| formula | symmetry | system | theory | result |
|---|---|---|---|---|
| Mg2O5Ta2 | #2 | treated as non-magnetic | r2SCAN meta-GGA | density 7.98 g/cm³; cohesive energy 6.48 eV/atom; states at Fermi level 0.094 per eV per atom |
| N5Ti4Y | #166 | - | r2SCAN meta-GGA | density 5.62 g/cm³; energy above competing phases 137 meV/atom; cohesive energy 6.49 eV/atom; states at Fermi level 0.13 per eV per atom |
| Bi2S5Si | #14 | - | r²SCAN+rVV10 | density 5.09 g/cm³; energy above competing phases 61 meV/atom; cohesive energy 3.67 eV/atom |
| ordered CuTe0.2S0.8 | #2 | - | r²SCAN+rVV10 | density 5.29 g/cm³; energy above competing phases 12 meV/atom; cohesive energy 3.78 eV/atom; states at Fermi level 0.55 per eV per atom |